Calculated properties

## ScAl (space group Pm-3m), dissolved Re, rich limits set by the pure elements or spontaneous vacancies, ignoring other compounds
optB86b-vdW on r2SCAN geometries results
remark: the same calculation in r2SCAN missed its lab check; this route is in doubt
equilibrium activation energy Q for diffusion via Sc vacancies in the Sc-rich limit, measured from its lowest-energy site: 5.20 eV
activation energy for Sc-vacancy-mediated diffusion at equilibrium under Al-rich conditions, referenced to the most stable site: 2.34 eV